DFT results

## Li7NbO6 in R3
DFT-PBEsol results
volume: 9.2 Å³/atom

## Be1 Te2 Zn1 in I-42d
DFT-HSE06 results
volume: 25.4 Å³/atom

## As1 Au3 Ba2 Pb4 in P-4m2
PET-MAD-S 1.6 (machine-learned potential) results
remark: without LO-TO splitting
highest zone-center phonon: 129 cm-1

## Y6ScInN8 in P2/m, +1.6% uniaxial strain along [100]
DFT-r2SCAN results
volume: 14.1 Å³/atom

## YAuSTe in R-3m
r²SCAN+D3(BJ) results
formation energy: -1.29 eV/atom

## Mg2ZrTiO6 in R3, +1.2% biaxial strain in the (11-20) plane
CHGNet 0.3.0 (machine-learned potential) results
energy relative to the unstrained cell: 2.039 meV/atom
mean in-plane stress, positive in tension: 2.393 GPa

## lithium cyanamide (Li2CN2) in I4/mmm, +1% (001) biaxial strain, out-of-plane dimension fixed
DFT (LDA) results
hole mass (harmonic mean over directions): 1.056 m_e
energy relative to the unstrained cell: 0.191 meV/atom
mean in-plane stress, positive in tension: 1.028 GPa

## C2H16Ga9N in P21
rVV10 results
remark: without LO-TO splitting
highest zone-center phonon: 3010 cm-1